DFT results

When an O atom (bonded to 1 Ga and 2 Zn; 3.94 Å from the defect) at interstitial H (charge -1; as a hydroxyl; nearest metals Zn at 2.4 Å, Zn at 2.4 Å, Zn at 2.7 Å, Zn at 2.9 Å and Ga at 3.3 Å) in amorphous GaZnO_x (Ga/Zn = 1/2) is calculated with r2SCAN meta-GGA (remark: not checked against measurements; a learned potential made the glass; metals trap two of the electrons, and in HSE06 such forms are almost never as stable as charge +1; includes a lasting rearrangement of the glass; without the cell's charged background, about 0.2 eV higher per unit of positive charge; with the core hole its sign may differ), the initial-state O 1s binding energy relative to the average for oxygen in the defect-free film is -0.31 eV and the initial-state chemical shift of the O 1s XPS binding energy from the same atom's defect-free value is 0.16 eV.